DFT results

crystal	system	functional	remark	result
bare W(110)	reaction C6H6N* + H2 → aniline + H* at a full inhibitor layer of aniline (bound by aniline → C6H6N* + ½ H2; 2.0 per nm²), 1.48 nm² cell	optB88-vdW//r2SCAN+rVV10	r2SCAN+rVV10 missed its lab check on layers' densities and losses; a barrierless path may exist; includes a rearrangement of the surface; the adsorbed molecule has a nearly broken bond; the saddle covers only part of the step	barrier height measured from the adsorbed state 0.24 eV
tBuOH adsorbed on α-cristobalite SiO2(101) with 2.4 OSiMe3 and 2.4 OH per nm²	undissociated, 0.61 molecules/nm²	ωB97M-V//r2SCAN+rVV10	not checked against measurements; distant slab atoms move, so it may depend on the cell's size; one of several forms of this termination	adsorption energy (negative if bound) -0.75 eV
the gas-phase reaction SiMe3(dmp) → SiMe3 + dmp	dmp: 3-dimethylaminopropyl	CCSD(T)//PBE0-D3(BJ)	not checked against measurements	BDE at 298 K 372.2 kJ mol⁻¹
Na adatom on free-standing monolayer 2H-MoSe2	-	r2SCAN+rVV10	depends on the cell's size; a carrier spreads over the cell; not checked against measurements	uncharged-defect formation energy (μ_Na from bulk bcc Na) -0.14 eV
bare Mo(110)	one impact of a neutral 25 eV Ar atom, incident along the normal, on a line that passes 0.87 Å from Mo at the top and 0.84 Å from Mo 2.1 Å below the top, slab at 0 K, depths below the host's highest atom, negative above it	r2SCAN molecular dynamics	one trajectory, not a mean	E_kin,proj(t = 35.2 fs) 7.22 eV; E_kin,proj(t = 46.3 fs) 6.03 eV; E_kin,proj(t = 68.4 fs) 8.83 eV; E_kin,proj(t = 78.3 fs) 9.19 eV; E_kin,proj(t = 88 fs) 9.31 eV; E_kin,proj(t = 107.4 fs) 9.33 eV
the reaction CH3CH* → CH3* + CH* on Pt(111)	-	harmonic transition-state theory on optB88-vdW//rev-vdW-DF2	the same calculation in rev-vdW-DF2 missed its lab check on barriers	log10 of the rate constant of the forward reaction in s⁻¹ at 200 °C 0.2; log10 of the rate constant of the forward reaction in s⁻¹ at 300 °C 2.4; log10 of the rate constant of the forward reaction in s⁻¹ at 400 °C 4.0; log10 of the reverse rate constant in s⁻¹ at 300 °C, per site at unit coverages -1.8
Zn vacancy near the a-HfO2/a-InGaZn4O7 heterojunction	z = 2.2 Å into amorphous InGaZn4O7, with z = 0 at interface 1	TASK	one site in one model; one charge is only metastable; the glass itself may hold the carrier; the defect moves or rebonds away from this site; includes a wider rearrangement of the stack; the same calculation in HSE06 missed its lab check	ε(+2/+1) − E_VBM, a-InGaZn4O7 -0.10 eV
rhombohedral B13C2	-	rev-vdW-DF2	not checked against measurements	heat of formation -0.08 eV/atom
reactant complex of the gas-phase reaction Hf(CH3O)(MeCp)2(CH3) + SiH3OH → Hf(OSiH3)(MeCp)2(CH3) + CH3OH	singlet; second reactant: a molecular model of a lone silanol, in its smallest model; surface modeled: silica	ωB97X-D3(BJ)	-	S − S(separated reactants) at 298 K and 1 bar -172.2 J/(mol K); Hirshfeld charge of the first reactant fragment 0.12 e
amorphous InGaZnO4 quenched at 3 K/ps	O atom (bonded to 2 In and 1 Zn; 4.00 Å from the defect) at an O vacancy (charge +2; the missing O was bonded to 3 Ga; nearest metals Ga at 1.7 Å, Ga at 2.1 Å, Ga at 2.7 Å, Ga at 2.7 Å and In at 3.3 Å)	r²SCAN	not checked against measurements; a learned potential made the glass; includes a lasting rearrangement of the glass; without the cell's charged background, about 0.2 eV higher per unit of positive charge; with the core hole its sign may differ	initial-state ΔBE(O 1s) vs. the O mean in the defect-free film -0.51 eV; defect-induced initial-state shift in the O 1s binding energy of the same atom -0.27 eV
amorphous 1:1:4 indium-gallium-zinc oxide	O atom (bonded to 4 Zn; 2.67 Å from the defect) at an O vacancy (charge +2; the missing O was bonded to 1 Ga and 3 Zn; nearest metals Zn at 1.8 Å, Zn at 2.3 Å, Zn at 2.3 Å, Ga at 2.3 Å and Ga at 3.2 Å)	r²SCAN	such values missed their lab check; a learned potential made the glass; includes a lasting rearrangement of the glass	electric quadrupole coupling constant C_Q of the O-17 nucleus -2.72 MHz; electric field gradient asymmetry parameter 0.27
splitting of surface-bound NO into adsorbed nitrogen and oxygen atoms on Ru(0001)	-	rev-vdW-DF2	this method missed its lab check	activation barrier relative to the adsorbed reactant 0.90 eV